{"compound": "RhCl(CO)2(ads) → RhCl(CO)(ads) + CO(ads) on B-covered Rh(111), initial B coverage 23.8 atoms nm⁻²", "system": "1.01 nm² surface supercell", "method": "optB88-vdW//rev-vdW-DF2", "remark": "the same calculation in rev-vdW-DF2 missed its lab check on clean surfaces' barriers; the layer has a lower arrangement that the search missed; the barrier may be too high, as the path starts above the reactants' lowest state; the surface itself rearranges; the layer rearranges into a lower form than its reference", "transition-state energy relative to the gas-phase reactant [eV]": -3.33, "difference in gas-referenced transition-state energy between the covered and clean surfaces (covered − clean) [eV]": -0.07}
{"compound": "reaction Ru(acac)2(CO)2* → Ru(CH3C(O)CHC(CH2)O)(acac)(CO)2* + H* on Ru(0001) precovered with 1.3 acac per nm²", "system": "1.59 nm² cell, acac: acetylacetonate", "method": "RPBE//rev-vdW-DF2", "remark": "the barrier may be too high, as the path starts above the reactants' lowest state; any barrier to entering the layer is left out", "transition-state energy relative to the gas-phase reactant [eV]": 1.15}
{"compound": "elementary step BH2Br* + * → BHBr* + H* on Mo(111)", "method": "r2SCAN+rVV10//rev-vdW-DF2", "remark": "the same calculation in rev-vdW-DF2 missed its lab check; only an estimate, as no saddle converged; a reactant or product has no intact minimum", "transition-state energy relative to the gas-phase reactant [eV]": -2.67}
{"compound": "AlH(CH3)Cl(ads) → AlH(CH3)(ads) + Cl(ads) on IrAl(110) with mixed Al/Ir termination", "method": "optB88-vdW//rev-vdW-DF2", "remark": "the same calculation in rev-vdW-DF2 missed its lab check; the top lies below the separated reactants or products", "transition-state energy relative to the gas-phase reactant [eV]": -2.68}